First-principles data

LDA run on La4SiGeBr4 [P2/m] (remark: doubtful: it includes the strain energy of another functional's geometry) finished: mixing enthalpy with respect to R3̄m La₂SiBr₂ and R3̄m La₂GeBr₂ = -0.016 meV/atom